{"formula": "Gd2CoAl4Sn2", "sg": "#139", "xc": "r2SCAN meta-GGA", "density of states within about 0.2 eV of the Fermi energy [states/eV per atom]": 0.241, "degree of spin polarisation around EF [%]": -0.74, "largest on-site spin moment [Bohr magnetons]": 6.834}
{"formula": "Ta3W", "sg": "Immm", "case": "+3.6% shear strain between [100] and [010]", "xc": "MGGAC", "density of states within about 0.2 eV of the Fermi energy [states/eV per atom]": 0.868, "average electron speed at the Fermi level [10⁵ m/s]": 5.066}
{"formula": "YNi4Cd", "sg": "F-43m", "case": "+1% biaxial strain in the (001) plane, other dimensions held", "xc": "r2SCAN meta-GGA", "density of states within about 0.2 eV of the Fermi energy [states/eV per atom]": 0.683, "strain energy Es [meV per atom]": 2.632, "mean biaxial stress (tension positive) [GPa]": 3.184}
{"formula": "Al2Ga2N3As", "sg": "P3m1", "case": "-3.6% uniaxial strain along [0001], other dimensions held", "xc": "OFR2", "density of states within about 0.2 eV of the Fermi energy [states/eV per atom]": 0.086, "strain energy Es [meV per atom]": 14.38, "uniaxial stress σ (positive in tension) [GPa]": -10.19}